{"compound": "interface of β-AlGaO₃ with β-Al₁.₂₅In₀.₂₅Ga₀.₅O₃ (substrate: β-AlGaO₃(010))", "method": "a dielectric-dependent hybrid+SOC", "ΔE_c (second layer relative to the first layer) [eV]": -0.413, "calculated band gap E_g of the first layer [eV]": 6.405, "calculated band gap E_g of the second layer [eV]": 6.107}
{"compound": "P6₃/mmc RhTe(101̄0) grown on I4/mmm Pt₂Si(112)", "method": "r2SCAN+rVV10", "interface separation energy [J/m^2]": 1.79, "minimum interfacial distance [Å]": 2.39, "work function of the film minus that of the substrate [eV]": -0.51}
{"compound": "C(0001) (graphite structure)–Be(0001) interface", "method": "r2SCAN+rVV10", "interfacial spacing d [Å]": 3.78}
{"compound": "crystalline VW on amorphous HfO2 with 2 O/nm² between them", "method": "DFT (r2SCAN)", "remark": "a learned potential made the glass; this method failed its lab check", "effective gate work function φ_m,eff [eV]": 4.063}
{"compound": "PtGe₂ on GaSb(100)", "method": "r2SCAN with HSE06 band edges", "remark": "this method failed a lab check: a barrier's change between two contacts on one III–V crystal; this method failed a lab check: a barrier's change between two nitrides or other such compounds on Si or Ge", "barrier height Φ_Bn [eV]": 0.40, "barrier height Φ_Bp [eV]": 0.14}
{"compound": "Fm3̄m MgO(100) grown on R3c BaB₂O₄(112̄0)", "method": "r2SCAN+rVV10", "interface separation energy [J/m^2]": 0.68, "minimum interfacial distance [Å]": 1.97, "interface dipole Δ [eV]": 0.82}
{"compound": "P21/m Pt6Si5(001) on P21/c LaVO4(010)", "method": "r2SCAN+rVV10", "minimum interfacial distance [Å]": 1.70, "interface dipole Δ [eV]": 1.04}
{"compound": "P3₂21 SiO₂(101̄0) contacted by P6₃/mmc Tm(101̄0)", "method": "r2SCAN+rVV10 with HSE06 band edges", "remark": "this method failed a lab check: a barrier's change between two metals on one substrate; 4f levels left out", "barrier height Φ_Bn [eV]": 1.76, "barrier height Φ_Bp [eV]": 6.11}